Computed values

Within ωB97M-V//r²SCAN+rVV10, the reaction Al(CH3COO)* + 2 F* → AlF2(CH3COO)(g) at the added Al atom (originally bonded to 5 F) on α-AlF₃(011̄2) carrying one AlF₃ adspecies (1.92 nm² cell) (remark: not checked against measurements; a state may be metastable) is found to have a desorption energy of the etching product of 3.36 eV. Within HSE06-D3(BJ)//r²SCAN+rVV10, the reaction Zr(hfac)2* + 2 F* → Zr vacancy + ZrF2(hfac)2(g) at a top Zr atom (originally bonded to 6 F; already out on the surface, 6.4 Å from its lattice site) on fluorinated monoclinic ZrO2(-111), with 18.0 F per nm² (in a rebuilt form of the surface, 1.33 nm² cell) (remark: not checked against measurements; crowded by its periodic images; the last uptake includes an O atom's return to its site; the surface has many rebuilt forms, and lower ones may exist; the surface is metastable, as it has a lower form) is found to have a desorption energy of the etching product of 3.30 eV. Within RPBE//r²SCAN+rVV10, the reaction Hf(Me2amd)3* + F* → HfF(Me2amd)3(g) (Me2amd = N,N'-dimethylacetamidinate) at the added Hf atom (originally bonded to 6 F) on HfF₄(100) plus one HfF₄ unit (1.52 nm² cell) (remark: not checked against measurements; a state may be metastable) is found to have a desorption energy of the etching product of 0.19 eV. Within r²SCAN+rVV10, the reaction ZrI3* + F* → Zr vacancy + ZrFI3(g) at a top Zr atom (originally bonded to 6 F) on ZrF₄ (β polymorph), (1̄11) surface (1.80 nm² cell) (remark: not checked against measurements) is found to have a desorption energy of the etching product of 1.80 eV.